Computed values

r2SCAN+U fit to orders, Monte Carlo predicts that Mo2O3 [R-3c] (transition: Néel) has a T_N from exchange constants fitted to spin-configuration energies of 771 K.

r2SCAN+U fit to orders, Monte Carlo predicts that galaxite (MnAl2O4) (transition: Néel) has a T_N from exchange constants fitted to spin-configuration energies of 60 K. Experiment gives it a Néel temperature of 40 K (spinel, 6% Mn on B site).